formula & case & functional & remark & result \\
\hline
amorphous TiO$_{2}$ surface with an OH density of 4.1 nm⁻² & tricarbonyl(cycloheptatriene)molybdenum adsorbed, in-plane cell area 1.46 nm² & r²SCAN+rVV10 & one patch of a glass that a learned potential made & shortest adsorbate–surface O–Ti distance (O of the adsorbate, Ti of the surface) 2.25 Å; Bader net charge of the adsorbate 0.03 e \\
clean TiSi$_{2}$(001) with the C54 structure & bis(acetylacetonato)dioxomolybdenum adsorbed, in-plane cell area 1.57 nm² & r²SCAN+rVV10 & includes a rearrangement of the surface; the slab has a lower form & shortest adsorbate–surface O–Ti distance (O of the adsorbate, Ti of the surface) 1.89 Å; shortest adsorbate–surface O–Si distance (O of the adsorbate, Si of the surface) 1.70 Å; shortest adsorbate–surface C–Si distance (C of the adsorbate, Si of the surface) 1.98 Å; maximum relative elongation of the molecule's Mo–O bonds on adsorption 20 %; Bader net charge of the adsorbate -3.19 e \\
bare TiN(100) & RuO4 adsorbed, 1.16 nm² cell & r²SCAN+rVV10 & the adsorbed molecule has a nearly broken bond & shortest adsorbate–surface O–Ti distance (O of the adsorbate, Ti of the surface) 1.73 Å; shortest adsorbate–surface Ru–N distance (Ru of the adsorbate, N of the surface) 1.98 Å; maximum relative elongation of the molecule's Ru–O bonds on adsorption 22 %; Bader net charge of the adsorbate -2.63 e \\